DFT results

[PBEsol] Pt2AgSn4 [R-3m]: V/N = 21.8 A^3/atom
[vdW-DF] SiGe4C3 [I-42m], +3% biaxial strain in the (100) plane: energy relative to the unstrained structure = 19.78 meV atom⁻¹, ⟨σ_∥⟩ (tension positive) = 6.338 GPa
[r2SCAN+D3(BJ)] Ga7InSe7S [No. 156], P = 6 GPa: computed lowest direct bandgap = 1.520 eV
[r2SCAN] VTi3O8 [No. 21], -0.75% (100) biaxial strain: (100) out-of-plane strain = 0.393 %
[LDA] NbSc2LiO6 [No. 146]: computed band gap E_g = 3.88 eV
[PBEsol+D3(BJ)] C20H28Cl2O4 [No. 14] (remark: doubtful): hole effective mass m_h* harmonically averaged over directions = 5.686 m_e
[r2SCAN] Hg2Cd2MgS5 [No. 160]: computed band gap E_g = 0.82 eV
[HSE06] ZrCuNaO3 [No. 63]: computed band gap E_g = 3.65 eV
[HSE06] ZrPbAl2O6 [No. 146], R3-ordered, unlike-pair fraction 50%: computed band gap E_g = 3.26 eV
[SevenNet-l3i5 (machine-learned potential)] V2N [No. 136]: frequency of the lowest Γ-point optical mode (negative values denote imaginary frequencies) = -64.40 cm^-1
[HSE06+D3(BJ)] HfTi4S10 [P-3m1]: computed lowest direct bandgap = 1.278 eV
[r2SCAN] Cu2HgTiS4 [I-42m]: density = 5.178 g/cc, average nearest-neighbor distance = 2.330 Å, a-axis lattice constant = 5.493 Å, unit-cell parameter c = 10.71 Å, average distance from the Ti site to its 4 nearest neighbors = 2.295 Å
[rVV10] SnClF3 [No. 63], P = 3 GPa: computed band gap E_g = 1.51 eV
[PBEsol] Hg3CdSTe3 [No. 38]: bulk modulus K = 44 GPa
[LDA] NiLa4O8 [No. 65], shear strain of +1.5% between the [010] and [001] directions: computed lowest direct bandgap = 0.858 eV
[r2SCAN+D3(BJ)] CF4 [Cmc21] (remark: doubtful): hole effective mass m_h* harmonically averaged over directions = 7.846 m_e